{"formula": "nickel palladium silicide NiPdSi2", "sg": "#11", "xc": "r²SCAN", "magnetic moment [Bohr magnetons per atom]": 0.00}
{"formula": "rock-salt GeTe", "xc": "r²SCAN+rVV10", "crystallographic density Dx [g/cm³]": 6.33, "energy relative to the most stable decomposition products [meV per atom]": 49, "cohesive energy Ec [eV/atom]": 3.30, "experiment": "density 6.16 g/cm³ (cubic, 298 K); GeTe (R3m): cohesive energy 589 kJ/mol (heats of formation)"}
{"formula": "RbK2(CO3)F", "sg": "#5", "xc": "diffusion Monte Carlo on cohesion (with LDA's fixed nodes)", "DMC cohesive energy [eV/atom]": 4.55}
{"formula": "OsB", "sg": "P-6m2", "xc": "r²SCAN, quasi-harmonic to first order", "αV/3 at 300 K (r2SCAN) [ppm/K]": 4.5, "mean linear CTE (300–1000 K, r2SCAN) [ppm/K]": 5.6, "mode-averaged Grüneisen parameter at 300 K calculated with the r²SCAN functional": 1.65, "r2SCAN thermal pressure coefficient at 300 K [MPa/K]": 4.90}
{"formula": "Na2Mg(SO4)2·4H2O", "sg": "P21/c", "xc": "r²SCAN+rVV10", "E_f [eV/atom]": -1.62}
{"formula": "Magnéli phase V6O11", "xc": "HSE06", "magnetic moment [Bohr magnetons per atom]": 0.47}
{"formula": "CuAs2O6", "sg": "#12", "xc": "DFT (r²SCAN)", "Eg (r2SCAN starting point of G0W0) [eV]": 0.82}
{"formula": "manganese iron germanide Mn3FeGe2", "sg": "#38", "xc": "r²SCAN", "crystallographic density Dx [g/cm³]": 7.30, "energy relative to the most stable decomposition products [meV per atom]": 81, "cohesive energy Ec [eV/atom]": 3.77, "DOS(EF) [per eV per atom]": 0.43}
{"formula": "La-Co-Ga compound La3Co2Ga3", "sg": "#63", "case": "double counting: fixed, bands: r2scan, kelvin: 600", "xc": "r²SCAN+DMFT at 600 K with a fixed double counting, paramagnetic", "Eg (DMFT, paramagnetic) [eV]": 0.0, "effective mass enhancement from dynamical mean-field theory": 1.50, "γ per formula unit (DMFT) [mJ/(mol K²)]": 28.3, "max. long-lived local moment mz (DMFT, PM phase) [μ_B]": 0.48, "maximum instantaneous local moment along a single axis (DMFT) [μ_B]": 1.51}
{"formula": "hafnium tin fluoride HfSn2F8", "sg": "#12", "xc": "r²SCAN+rVV10", "magnetic moment [Bohr magnetons per atom]": 0.00}
{"formula": "La-Rh compound La2Rh7", "sg": "#166", "xc": "r²SCAN", "E_f [eV/atom]": -0.48}
{"formula": "lanthanum cobalt silicide LaCo9Si4", "sg": "#140", "xc": "r²SCAN", "E_f [eV/atom]": -0.39}
{"formula": "SiAs4Se8", "sg": "#216", "xc": "diffusion Monte Carlo on cohesion (with LDA's fixed nodes)", "DMC cohesive energy [eV/atom]": 2.91}
{"formula": "titanium tantalum silicide TiTaSi", "sg": "#70", "case": "(100)-oriented surface", "xc": "r²SCAN", "E_surf [J/m^2]": 2.58}
{"formula": "C6O2F4", "sg": "P21/c", "xc": "diffusion Monte Carlo on cohesion (with LDA's fixed nodes, against r²SCAN+rVV10)", "cohesive energy correction ΔE_coh from diffusion quantum Monte Carlo [eV/atom]": -0.12}
{"formula": "Ag3Hf2F14", "sg": "C2/m", "case": "(100) surface", "xc": "r²SCAN", "E_surf [J/m^2]": 0.37}
{"formula": "nickel gallium arsenide Ni2GaAs", "sg": "#14", "xc": "r²SCAN", "magnetic moment [Bohr magnetons per atom]": 0.00}
{"formula": "gadolinium zinc gallium germanide GdZnGaGe2", "sg": "#156", "case": "(0001)-oriented surface", "xc": "r²SCAN", "E_surf [J/m^2]": 0.72}
{"formula": "iron silicide Fe5Si3", "sg": "#166", "xc": "r²SCAN", "crystallographic density Dx [g/cm³]": 7.24, "energy relative to the most stable decomposition products [meV per atom]": 17, "cohesive energy Ec [eV/atom]": 4.90, "DOS(EF) [per eV per atom]": 0.15, "experiment": "Fe5Si3 (Mn5Si3 type, P63/mcm): density 6.46 g/cm³"}
{"formula": "Y-Ni-Ga compound YNi5Ga7", "sg": "#44", "xc": "r²SCAN", "shear modulus of elasticity [GPa]": 73, "elastic modulus [GPa]": 185}
{"formula": "Rb2SrCl4", "sg": "Pbam", "xc": "HSE06", "calculated minimum vertical gap between the valence and conduction bands [eV]": 6.31, "calculated electronic band gap Eg with SOC included [eV]": 6.28}
{"formula": "TiP-type HfAs", "sg": "P63/mmc", "xc": "r²SCAN+rVV10", "crystallographic density Dx [g/cm³]": 10.78, "energy relative to the most stable decomposition products [meV per atom]": -189, "cohesive energy Ec [eV/atom]": 6.09, "DOS(EF) [per eV per atom]": 0.28}
{"formula": "magnesium nickel manganese oxide Mg3Ni3MnO8", "sg": "#166", "xc": "HSE06", "calculated minimum vertical gap between the valence and conduction bands [eV]": 3.84, "crystallographic density Dx [g/cm³]": 4.95, "energy relative to the most stable decomposition products [meV per atom]": 5}
{"formula": "potassium vanadium selenide KV3Se3", "sg": "#11", "xc": "r²SCAN", "bulk modulus K [GPa]": 28}